Simulation summary

| Crystal | Symmetry | Case | Functional | Remark | Result |
|---|---|---|---|---|---|
| interstitial O in amorphous In-Ga-Zn oxide (In:Ga:Zn = 10:1:1) | - | at a site where it rests at charge 0 as a peroxide ion, with O bonded to Ga at 1.86 Å, In at 2.40 Å, and O bonded to Zn at 2.19 Å, In at 2.20 Å, In at 2.22 Å, Fermi level at the conduction band minimum, against ½O2 | DD-PBE0 | a learned potential made the glass; not checked against measurements, and a related check on crystals missed; one site in one model; a lower form exists | E$_{form}$, charge state -2 -1.44 eV |
| anatase TiO2 | I41/amd | N on O's site next to N on O's site, charge +2, Ci but nearly C2h symmetry, atom: one of the defect's two N, with 1 N and 3 Ti as neighbours | DFT (r2SCAN) | - | Einstein frequency along the stiffest axis (all other atoms fixed) 1112 cm^-1; Einstein wavenumber along the intermediate principal axis (all other atoms fixed) 655 cm^-1; ν̃_E (softest axis, all other atoms fixed) 299 cm^-1 |